Simulation summary

PET-MAD-S 1.6 (machine-learned potential) predicts that RbK4CuAs2 (R-3m, No. 166) has a bulk modulus B of 20 GPa. DFT-LDA gives TaRh3Co3Al (Amm2, No. 38) a calculated bandgap energy of 0.00 eV. MACE-MPA-0 (machine-learned potential) predicts that Li2CdSiSe2Te2 (Fmm2, No. 42) has a bulk modulus B of 28 GPa. MN15-L gives Ti2In3 (P4/m) an electronic density of states near the Fermi level (within about 0.2 eV) of 0.597 states/eV per atom.